First-principles data

compound  space group  case  theory  remark  isotropic part of the zinc-67 hyperfine coupling [MHz]  ⁶⁷Zn anisotropic hyperfine constant b (A∥ = a + 2b) [MHz]
wurtzite ZnO  P63mc  Pd on Zn's site, charge 0, spin 1, about Cs symmetry, nucleus: Zn with 4 O at 1.96 to 1.98 Å, 3.16 Å from the atom with the most spin, mean of 2 alike  r2SCAN on HSE06 geometries  the isotropic part lacks core polarization  -1.91  -0.46
β-Ga$_{2}$O$_{3}$  C2/m  substitutional zinc impurity at the gallium site neighboring a substitutional tin impurity at the gallium site, charge +1, spin 1/2, on the Ga site with 4 O at a mean 1.84 Å and the Ga site with 6 O at a mean 2.00 Å, about Cs symmetry, nucleus: Zn with 4 O at 1.87 to 2.02 Å, part of the defect, 2.02 Å from the atom with the most spin  PBEsol on HSE06 geometries  the isotropic part lacks core polarization  -19.4  4.74
hexagonal GaN  -  substitutional zinc impurity at the gallium site neighboring a substitutional iron impurity at the gallium site, charge 0, spin 2, about C1 symmetry, nucleus: Zn with 4 N at 1.99 to 2.13 Å, part of the defect, 3.19 Å from the atom with the most spin  r2SCAN on HSE06 geometries  the isotropic part lacks core polarization  4.87  -0.12
alpha-Al$_{2}$O$_{3}$  R$\bar{3}$c  substitutional zinc impurity at the aluminum site neighboring a substitutional gallium impurity at the aluminum site, charge 0, spin 1/2, about C1 symmetry, nucleus: Zn with 5 O at 1.91 to 2.16 Å, part of the defect, 2.26 Å from the atom with the most spin  hybrid DFT (HSE06)  HSE06, which gave the structure, may spread the hole too far; the isotropic part lacks core polarization  -33.8  8.29
InGaZnO4  P2/m  Li on Zn's site next to Sn on Ga's site, Ga and Zn ordered in rows, charge +1, spin 1/2, about C1 symmetry, nucleus: Zn with 4 O at 1.92 to 1.97 Å, 2.57 Å from the atom with the most spin  DD-PBE0 on HSE06 geometries  the isotropic part lacks core polarization  -14.6  1.65